At the rev-vdW-DF2 level, tricarbonyl(1,3-cyclohexadiene)ruthenium adsorbed on bare Cu(111) (coverage 1.14 per nm², intact) (remark: the same calculation in r2SCAN+rVV10 missed its lab check; at best metastable, as a reacted form is lower in r2SCAN+rVV10) shows an adsorption energy (negative if bound) of -0.69 eV. According to RPBE-D3//r²SCAN+rVV10, atomic O adsorbed on α-quartz SiO2(0001) with 9.7 F per nm² (surface coverage 0.70 /nm²) (remark: not checked against measurements; a bond of the surface opens) has an adsorption energy (negative if bound) of -1.08 eV and an adsorption energy (against half a free O2 molecule) of 1.82 eV. At the r²SCAN+rVV10//rev-vdW-DF2 level, N2O adsorbed on a (0001) ruthenium surface already carrying 1.9 ethylcyclopentadienyl ligands per square nanometer (lateral cell area: 1.59 nm²) (remark: the same calculation in rev-vdW-DF2 missed its lab check on clean surfaces) shows an adsorption energy (negative if bound) of -1.86 eV. At the RPA@PBEsol//r²SCAN+rVV10 level, H2S on the Si(100)-(2×1):F surface, one F on every dimer atom (molecularly adsorbed at 0.85 per nm²) (remark: not checked against measurements) shows an adsorption energy (negative if bound) of -0.19 eV. At the vdW-DF2 level, tetrakis(dimethylamido)hafnium adsorbed on bare Ta(110) (molecularly adsorbed at 0.81 per nm²) (remark: the same calculation in r2SCAN+rVV10 missed its lab check) shows an adsorption energy (negative if bound) of -1.67 eV. At the r²SCAN+rVV10 level, BuSH adsorbed on TiN(111), with a full layer of O in the places of the next N (molecularly adsorbed at 1.08 per nm²) (remark: not checked against measurements; an idealized termination) shows an adsorption energy (negative if bound) of -0.62 eV. According to RPA+rSE@PBEsol//r²SCAN+rVV10, CO adsorbate on a fluorinated α-Al2O3(0001) slab, 15.3 bridging F atoms/nm² (molecularly adsorbed at 0.73 per nm²) (remark: not checked against measurements) has an adsorption energy (negative if bound) of -0.09 eV. According to optB88-vdW//rev-vdW-DF2, Mo(N(CH3)2)4 adsorbed on Si-terminated tetragonal MoSi2(112) precovered with 15.7 Si per nm² (lateral cell area: 1.65 nm²) (remark: the same calculation in rev-vdW-DF2 missed its lab check on clean surfaces; the surface itself rearranges; the layer rearranges into a lower form than its reference; an adsorbed state may be short-lived; the search may have missed a lower arrangement of the layer; the layer is metastable) has an adsorption energy (negative if bound) of -3.36 eV. At the optB88-vdW//rev-vdW-DF2 level, CH3NH2_ads on iridium (111) (remark: the same calculation in rev-vdW-DF2 missed its lab check) shows an adsorption energy (negative if bound) of -1.52 eV and a formation energy (against CH4(g), NH3(g) and H2(g)) of -0.49 eV. According to rev-vdW-DF2//r²SCAN+rVV10, HF adsorbed on Ge(100)-(2×1), with one H on each dimer atom (coverage 0.78 per nm², intact) (remark: not checked against measurements) has an adsorption energy (negative if bound) of -0.19 eV. According to rev-vdW-DF2//r²SCAN+rVV10, the CO/β-Si3N4(0001) adsorption system with site densities of 6.0 per nm² for OH and 6.0 per nm² for NH (molecularly adsorbed at 0.67 per nm²) (remark: not checked against measurements; the surface is metastable, as it has a lower form) has an adsorption energy (negative if bound) of -0.16 eV. At the rev-vdW-DF2//r²SCAN+rVV10 level, SiH3(NMe2) adsorbed on hydroxylated monoclinic HfO2(001), with 7.6 bridging OH per nm² (molecularly adsorbed at 0.95 per nm²) (remark: not checked against measurements; partly dissociated, with a bond stretched by over 18%) shows an adsorption energy (negative if bound) of -0.67 eV. According to rev-vdW-DF2, MoOF4 adsorbed on the Mo(110) surface precovered with 10.7 × 10^14 H atoms/cm² (lateral cell area: 1.12 nm²) (remark: this method missed its lab check on clean surfaces) has an adsorption energy (negative if bound) of -2.96 eV. According to r²SCAN+rVV10//rev-vdW-DF2, CO2 adspecies on the Si termination of CoSi2(111) (remark: the same calculation in rev-vdW-DF2 missed its lab check) has an adsorption energy (negative if bound) of -0.91 eV and a formation energy (against H2O(g), CH4(g) and H2(g)) of 1.42 eV. According to rev-vdW-DF2//r²SCAN+rVV10, 3-hexyne adsorbed on bare Cu2O(111) (molecularly adsorbed at 0.81 per nm²) (remark: the surface is metastable, as it has a lower form; a bond of the surface opens) has an adsorption energy (negative if bound) of -1.72 eV. At the RPBE//rev-vdW-DF2 level, atomic I adsorbed on Si-terminated NiSi2(111) (remark: the same calculation in rev-vdW-DF2 missed its lab check) shows an adsorption energy (negative if bound) of -2.07 eV and a formation energy (against HI(g) and H2(g)) of -1.03 eV. According to r²SCAN+rVV10, HCl on bare TiO2 anatase (001) (molecularly adsorbed at 0.78 per nm²) (remark: not checked against measurements; the real surface's reconstruction is left out; at best metastable, as a reacted form is lower in r2SCAN+rVV10; a bond of the surface opens) has an adsorption energy (negative if bound) of -0.43 eV. At the RPBE//rev-vdW-DF2 level, Ta(CH3O)5 on Al-terminated Al3Ta(110) with 17.2 preadsorbed Al atoms per nm² (lateral cell area: 1.86 nm²) (remark: the same calculation in rev-vdW-DF2 missed its lab check on clean surfaces) shows an adsorption energy (negative if bound) of -0.15 eV. At the optB88-vdW//rev-vdW-DF2 level, SiI4 adsorbed on Si-terminated TiSi2(111) (Strukturbericht C54) (remark: the same calculation in rev-vdW-DF2 missed its lab check) shows an adsorption energy (negative if bound) of -0.88 eV and a formation energy (against HI(g), SiH4(g) and H2(g)) of -3.62 eV. At the rev-vdW-DF2 level, CH4 adsorbed on the Rh(111) surface precovered with 7.9 × 10^14 CH3/cm² (lateral cell area: 1.01 nm²) (remark: this method missed its lab check on clean surfaces; the search may have missed a lower arrangement of the layer) shows an adsorption energy (negative if bound) of -0.12 eV and a change in adsorption energy from the clean surface (positive if weaker) of 0.02 eV.